band alignment in G0W0 (on r2SCAN's bands) gives the (100) surface of ZnW2S7 (C2) a G₀W₀ ionization energy (IE) of the lowest-energy facet of 7.31 eV and a G0W0 electron affinity of 5.20 eV.
PBE predicts that Sc on nitride planes Al·Al·Al·Al·Al·Al·Al·Al·Al·Al·Ga·Ga on GaN at +0% strain, In in channel plane 3 (remark: planes in order from the GaN) has a sheet concentration Ns of 26.6 10¹²/cm², an avg. barrier height of 1.63 eV, a minimum rumpling of a nitride plane of 0.58 Å, a depth of the 2DEG in the channel of 5.82 Å and an intersubband spacing of 0.966 eV.
r2SCAN+rVV10 predicts that LaBiOSeS (P4/nmm) has a magnetization M of 0.0 Bohr magnetons per atom.
HSE06+D3 gives Li2PbO3 (C2/c) a calculated direct band gap of 2.79 eV, a ρ of 7.37 g/cm³ and an energy above the lowest-energy combination of other phases of -42 meV per atom.